Simulation summary

## the reaction CH3CH2OH* → CH3CHOH* + H* on Ru(0001) precovered with 2.5 acac per nm², 1.59 nm² cell, acac: acetylacetonate
harmonic transition-state theory on r2SCAN+rVV10//rev-vdW-DF2 results
remark: the same calculation in rev-vdW-DF2 missed its lab check on clean surfaces' barriers; any barrier to entering the layer is left out
log10 of the reaction probability per collision from the gas (300 °C, if the layer doesn't block it): -2.6

## rhodium (111) surface, bare before adsorption, with 24.1 × 10¹⁴ O atoms/cm² adsorbed, removal of one surface atom as Rh(g), surface area of 0.75 nm² per cell
r2SCAN+rVV10 results
remark: not checked against measurements; a rebuilt layer, which a real surface needn't reach; an upper bound; r2SCAN+rVV10's magnetism here may be an artefact
removal energy (at the easiest site found, with any ligands taken from the surface): 6.79 eV

## SiTi (Pnma), iron interstitial (Fe_i)
PBEsol on r2SCAN geometries results
remark: not checked against measurements
solution energy (against bulk Fe): 1.94 eV

## zinc-blende ZnSe (F-43m), In on Zn's site next to Li on Zn's site, charge 0, atom: Se with 2 Zn at 2.45 Å, 1 Li at 2.49 Å and 1 In at 2.55 Å, 2.5 Å from the defect
r²SCAN results
Bader charge of Se (ground state): -0.86 e
change in the Bader charge of Se (from the perfect crystal): -0.06 e

## Ga3AlP4 (P-43m), Mo on Ga's site, an ordered alloy
DD-RSH-CAM results
highest stable charge: 1 e
lowest stable charge: -1 e

## gas-phase protolysis SiH(N(CH3)2)3 + CH3SH → SiH(N(CH3)2)2(SCH3) + HN(CH3)2
r2SCAN-D4//ωB97X-D3(BJ) results
remark: the same calculation in ωB97M-V missed its lab check on activation energies; part of the path wasn't followed, so the barrier may be higher
activation enthalpy at 298 K (from separated reactants, singlet path): 59.5 kJ/mol

## antipolar orthorhombic (Pbca) HfO2 with La on 6.25% of the cation sites and compensating vacancies on 1.56% of the O sites, clamped to the polar phase's (111) plane at -3% biaxial strain, in its own lowest orientation, one quasi-random Hf30La2O63 cell
r2SCAN+rVV10 results
remark: not checked against measurements
energy relative to the polar Pca21 film: -5.4 meV per formula unit

## baddeleyite-type HfO2, complex of strontium incorporated on the hafnium sublattice and an oxygen vacancy defect (Sr_Hf–Vac_O), 3-coordinate O site, mean O–Hf bond length 2.08 Å, spin-only moments 1 μB (charge -1) and 0 μB (charge -2)
r²SCAN results
remark: such values missed their lab check
relaxation energy (charge -1, from the geometry of charge -2): 0.93 eV
Huang Rhys factor (charge -1, from the geometry of charge -2): 28
effective phonon energy (charge -1, along the -1/-2 configuration coordinate): 27 meV
relaxation energy (charge -2, from the geometry of charge -1): 0.83 eV
Huang Rhys factor (charge -2, from the geometry of charge -1): 25
effective phonon energy (charge -2, along the -1/-2 configuration coordinate): 25 meV

## monoclinic ZrO2 (P21/c), Hf on Zr's site next to interstitial F, charge -1, atom: Hf with 7 O at 2.05 to 2.26 Å, part of the defect
HSE06 ΔSCF on r2SCAN geometries results
remark: such values missed their lab check, which had only other elements; the frozen core may make Hf's shifts 10 to 20% too large
core-level Hf 4f binding-energy shift (relative to Hf on Zr's site at charge 0): -0.18 eV

## the aqueous equilibrium [Zr(C2H3O2)(OH)(H2O)5]²⁺ + C2H4O2 ⇌ [Zr(C2H3O2)2(H2O)4]²⁺ + 2 H2O, ligand, in any protonation state: acetate
PBE0-D3(BJ)/SMD//B3LYP-D4 with 12 explicit outer waters results
remark: not checked against measurements, and ωB97M-V/SMD's mean absolute error on binding constants is 2.5 log units
log10 of the equilibrium constant at 25 °C: 2.7

## intermediate of the gas-phase silylation Pt(CH3)2(cod) + SiH2Cl2 → Pt(SiHCl2)(CH3)(cod) + CH4, singlet, whose only reacting bonds are the old Pt-C and the new Pt-Si; cod: 1,5-cyclooctadiene
ωB97X-D3(BJ) results
H-C distance (bond that the reaction forms): 2.46 Å
H-C Mayer bond order (bond that the reaction forms): 0.03

## TiSi2 (Strukturbericht C54), (101) twin boundary, Co on Ti site, 1 solute atom per 0.80 nm², axes chosen with a < b < c
GGA-PBEsol results
remark: not checked against measurements
segregation energy from a substitutional site in bulk TiSi2 (negative if bound) (most stable site): -0.08 eV

## the reaction Ir(cod)(Cp)* + O* → Ir(cod)* + cyclo[CH(O)CHCHCHCH]* on Ir(211) precovered with 7.7 O per nm², 1.82 nm² cell, cod: 1,5-cyclooctadiene
harmonic transition-state theory on r2SCAN+rVV10//rev-vdW-DF2 results
remark: the same calculation in rev-vdW-DF2 missed its lab check on clean surfaces' barriers; the path may rise further; the barrier may be too low, as DFT didn't follow the whole path; only an estimate, as no saddle converged; may be too fast, as any rise to the separated fragments isn't counted
log10 of the forward rate constant in s⁻¹ (200 °C, per site at unit coverages): -3.3
log10 of the forward rate constant in s⁻¹ (300 °C, per site at unit coverages): -0.4
log10 of the forward rate constant in s⁻¹ (400 °C, per site at unit coverages): 1.6

## initially clean InP(110) after adsorption of 24.5 O atoms per nm², removal of one surface atom as PO(g), surface area of 1.47 nm² per cell
rev-vdW-DF2//r2SCAN+rVV10 results
remark: not checked against measurements; a rebuilt layer, which a real surface needn't reach; an upper bound
removal energy (at the easiest site found, with any ligands taken from the surface): 7.85 eV

## HfO4Si (I4_1/amd), nitrogen incorporated on the oxygen sublattice (N_O)
r2SCAN with HSE06 band edges results
remark: this method missed its lab check on levels
zero phonon line (electron capture at charge 0): 4.63 eV
relaxation energy (electron capture at charge 0): 1.13 eV
mean phonon energy (electron capture at charge 0): 70 meV
lower bound on the Huang Rhys factor (electron capture at charge 0): 16.2
classical barrier to nonradiative capture (electron capture at charge 0): 2.70 eV
emission width at 300 K (electron capture at charge 0): 0.71 eV

## one Ag adatom at the A step of Ni(111), the step with a square microfacet
transition-state theory on RPBE results
remark: the same calculation in r2SCAN+rVV10 missed its lab check on barriers
rate per path of descending the step by a hop (25 °C): 3.2e+06 s⁻¹
rate per path of descending the step by a hop (100 °C): 4.2e+07 s⁻¹
rate per path of descending the step by a hop (250 °C): 7.7e+08 s⁻¹
rate per path of descending the step by a hop (400 °C): 3.9e+09 s⁻¹

## diamond cubic Si (Fd-3m), complex of arsenic on a lattice site and platinum on a lattice site (As_Si–Pt_Si), overall spin moment 1 μB when the defect charge is 0, 2 μB when it is -1
HSE06 + one-dimensional multiphonon theory results
remark: the spin is unsure; such values missed their lab check badly, and real capture can be far faster
direct multiphonon capture cross-section at 300 K (electron capture at charge 0): 1.9e-15 cm²
direct multiphonon capture cross-section at 150 K (electron capture at charge 0): 3.4e-15 cm²
direct multiphonon capture cross-section at 450 K (electron capture at charge 0): 1.3e-15 cm²
direct multiphonon capture coefficient at 300 K (electron capture at charge 0): 3.9e-08 cm³/s
activation energy of the capture cross-section near 300 K (electron capture at charge 0): -0.02 eV

## otherwise H-passivated 4H-SiC(0001) surface with bilayer-high steps, reaction SiH3* + H* → SiH2* + H2(g) (elimination from an adsorbed fragment; the group's H leaves with the other site's H) at an atom of a step's edge and a top atom bonded to it (C-SiH3 and Si-H), A = 2.62 nm² per surface cell
ωB97M-V//r2SCAN+rVV10 results
remark: not checked against measurements
reaction energy (to the separated products): 2.02 eV
reaction energy (to the adsorbed products, before desorption): 1.97 eV
desorption energy of the gaseous product: 0.05 eV

## amorphous Ga-Zn mixed oxide with a molar Ga-to-Zn ratio of 1:2, O atom (neighbours Ga at 1.83 Å (which has 4 O), Zn at 1.88 Å (4 O), Zn at 1.92 Å (4 O); 3.75 Å from the defect) at an O vacancy (charge +2; the missing O was bonded to 1 Ga and 2 Zn; nearest metals Zn at 2.4 Å, Ga at 2.4 Å, Zn at 3.0 Å, Zn at 3.2 Å and Zn at 3.5 Å)
LAK with a full core hole on r2SCAN geometries results
remark: such values missed their lab check; a learned potential made the glass
shift of the onset of the O K-edge absorption (relative to the same atom without the defect): -0.55 eV
shift of the centroid of the O K-edge absorption (relative to the same atom without the defect): 0.13 eV

## an O vacancy near the interface of Hf0.5Zr0.5O2/SiO2 on Si(001), 0.1 Å into the amorphous Hf0.5Zr0.5O2 from interface 2, the first interface of SiO2 with Hf0.5Zr0.5O2, at a site bonded to 1 Si + 2 Zr
HSE06 results
remark: one site in one model; the defect moves or rebonds away from this site; includes a wider rearrangement of the stack; a lower state of another sort isn't counted; not converged with the cell's size; a lower structure may be missing; this method missed its lab check; includes rebonding
mass-weighted displacement ΔQ between the charge states (+2/0): 28.5 amu^½ Å

## OH/NH-terminated β-Si3N4(0001) (6.0 OH/nm², 6.0 NH/nm²), etch step (*N)2(*NH)SiF + HF(g) → (*N)2SiF2···*NH2 (HF adding across the Si-N back bond (to *NH)), simulation cell of 1.50 nm²
HSE06-D3(BJ)//r2SCAN+rVV10 with a ωB97M-V cluster correction results
remark: r2SCAN+rVV10 missed its lab check on barriers; the surface is metastable, as it has a lower form
activation barrier (from the adsorbed state): 1.38 eV

## amorphous In-Ga mixed oxide with a molar In-to-Ga ratio of 2:1, Ga atom (bonded to 5 O at 1.87 to 2.14 Å), pristine, quenched model 8
LAK on r2SCAN geometries results
remark: such values missed their lab check; a learned potential made the glass
quadrupole coupling C_Q of ⁷¹Ga: 15.5 MHz

## a-Al2O3 on a-InGa3Zn2O8, Zn atom (bonded to 4 O at 1.89 to 2.10 Å; 1.3 Å from the defect's centre; 2.1 Å into the amorphous InGa3Zn2O8 from the interface) at a Ga vacancy with added H (charge -2; 1.6 Å into the amorphous InGa3Zn2O8 from the interface) in a stack
r2SCAN ΔSCF on HSE06 geometries results
remark: atoms' shifts narrowly missed their lab check; one small model of the interface; includes a wider rearrangement of the stack; atoms move off their sites
core-level Zn 2p binding-energy shift (relative to the same atom without the defect): -1.38 eV

## α-Al2O3 (R-3c), Ta on Al's site, charge +1, spin 1/2, about C1 symmetry, nucleus: O with 3 Al at 1.86 to 2.04 Å and 1 Ta at 2.09 Å, 2.09 Å from the atom with the most spin
HSE06 results
isotropic ¹⁷O hyperfine coupling a: -4.43 MHz
axial ¹⁷O hyperfine coupling b (A∥ = a + 2b): -4.92 MHz
quadrupole coupling eQVzz/h of ¹⁷O: 2.78 MHz
field-gradient asymmetry η: 0.50
net spin on the atom (in its Voronoi cell): 0.044 electrons
net p spin on the atom (in its PAW sphere): 0.012 electrons

## (001)-oriented polar orthorhombic Hf0.5Zr0.5O2 (space group Pca2_1) between short-circuited titanium-terminated TiN(111) electrodes, 8 cation planes thick, ordered alloy, rock-salt TiN strained to fit the film, abrupt single-domain model, polarization counted from cubic fluorite, polarized from bottom to top, with one added O atom between cation planes 7 and 8 from the bottom, one per 79 Å², neutral cell, planes counted from the interface that the polarization points away from
r2SCAN+rVV10 results
remark: not checked against measurements; the added atom left the layer that it was put in; the film became distorted at an interface
out-of-plane polar cation-anion offset in cation plane 2: 0.26 Å
out-of-plane polar cation-anion offset in cation plane 3: 0.27 Å
out-of-plane polar cation-anion offset in cation plane 4: 0.27 Å
out-of-plane polar cation-anion offset in cation plane 5: 0.28 Å
out-of-plane polar cation-anion offset in cation plane 6: 0.28 Å
out-of-plane polar cation-anion offset in cation plane 7: 0.17 Å

## single Re atom on unsupported 1H-phase MoTe2 monolayer with one substitutional O at an upper-face Te site, at the transition state for crossing the sheet
r2SCAN+rVV10 results
height above the sheet's mid-plane: -1.34 Å
Bader charge of Re: 0.08 e
Hirshfeld moment of Re: 0.21 μB
net spin moment: 1 μB
shortest Re-Mo distance: 2.18 Å
shortest Re-Te distance: 2.56 Å

## one Cs atom on free-standing monolayer 1T-ZrS2 with one S vacancy in the upper face
HSE06+rVV10 on r2SCAN+rVV10 geometries results
remark: the same calculation in r2SCAN+rVV10 missed its lab check
energy relative to the free atom (at the transition state for passing through): 2.17 eV
energy relative to an adatom on the pristine sheet (at the transition state for passing through): 5.24 eV

## wurtzite GaN, complex of lithium incorporated on the gallium sublattice and the fluorine interstitial (Li_Ga–F_i), charge -2, spin 1/2, about Cs symmetry, nucleus: N with 4 Ga at 1.93 to 1.97 Å, 2.76 Å from the atom with the most spin
r2SCAN on HSE06 geometries results
quadrupole coupling eQVzz/h of ¹⁴N: 0.19 MHz
net spin on the atom (in its Voronoi cell): 0.071 electrons

## NiSi (Pnma), randomly distributed substitutional Ru on Ni sites, concentration 24% on the nickel sublattice, 12.0 per 100 sites overall
LDA on PBEsol geometries results
remark: a cell changed shape, which a film might not allow
density of states at the Fermi level: 0.30 states/(eV atom)

## gaseous SiMe3(NC4H8), name: trimethyl(pyrrolidino)silane
binary-encounter-Bethe (BEB) theory on G0W0 levels//ωB97X-D3(BJ) results
remark: this method missed its lab check
peak total electron-impact ionization cross section: 26.8 Å²

## HfO2:Sc (Pca2₁, 12.5% cation-site substitution, 3.12% of O sites vacant for charge balance), uniform switching through the tetragonal structure, (001) film, ε_biax = +2%, one quasirandom Hf28Sc4O62 cell
r2SCAN+rVV10 results
remark: this method missed its lab check; the tetragonal structure is distorted; real films switch at far lower fields
intrinsic coercive field from the path's steepest slope (forward): 28.1 MV/cm
intrinsic coercive field from the path's steepest slope (backward): 10.8 MV/cm

## amorphous Ga-Zn mixed oxide with a molar Ga-to-Zn ratio of 2:1, Zn atom (bonded to 3 O; to 4 O without the defect; 2.38 Å from the defect) at an O vacancy (charge 0; the missing O was bonded to 2 Ga and 1 Zn; nearest metals Ga at 1.5 Å, Ga at 1.6 Å, Zn at 2.4 Å, Zn at 3.1 Å and Ga at 3.2 Å)
r²SCAN results
remark: such values missed their lab check; a learned potential made the glass
quadrupole coupling C_Q of ⁶⁷Zn: 56.1 MHz
field-gradient asymmetry η: 0.21